Simulation summary

1. gaseous RuHF3, name: trifluorohydridoruthenium: ωB97M-V//ωB97X-D3(BJ) (remark: a ground state's spin is unsure) Ru 4d weight in the hole orbital created by vertical ionization 77 %, F 2p weight in the hole orbital created by vertical ionization 22 %, RMS radius of the vertically ionized orbital 1.2 angstrom
2. gaseous Ru(EtCp)Me(CO), name: carbonyl(ethylcyclopentadienyl)(methyl)ruthenium: ωB97M-V//ωB97X-D3(BJ) Ru 4d weight in the hole orbital created by vertical ionization 81 %, C 2p weight in the hole orbital created by vertical ionization 11 %, RMS radius of the vertically ionized orbital 1.4 angstrom
3. gaseous RuH2(CO)4, name: tetracarbonyldihydridoruthenium: ωB97M-V//ωB97X-D3(BJ) Ru 4d weight in the hole orbital created by vertical ionization 77 %, O 2p weight in the hole orbital created by vertical ionization 11 %, C 2p weight in the hole orbital created by vertical ionization 7 %, RMS radius of the vertically ionized orbital 1.5 angstrom
4. gaseous RuO(OH), name: hydroxooxoruthenium: ωB97M-V//ωB97X-D3(BJ) (remark: a ground state's spin is unsure) Ru 4d weight in the hole orbital created by vertical ionization 38 %, Ru 5s weight in the hole orbital created by vertical ionization 37 %, O 2p weight in the hole orbital created by vertical ionization 20 %, residual weight of the vertically ionized orbital after projecting out the occupied free-atom shells 5 %, RMS radius of the vertically ionized orbital 1.5 angstrom